DFT results

| compound | theory | adatom–Re bond length (shortest) at the most stable site [Å] | height h at the preferred adsorption site, above the top atom of the clean surface [Å] | QTAIM (Bader) charge at the minimum-energy site [e] | abs(ms) of the adatom from Hirshfeld partitioning, lowest-energy adsorption site [μ_B] | ΔE(hcp − fcc) [eV] |
|---|---|---|---|---|---|---|
| Cu/Re(0001) (single adatom) | r2SCAN+rVV10 | 2.53 | 1.97 | -0.03 | 0.00 | -0.122 |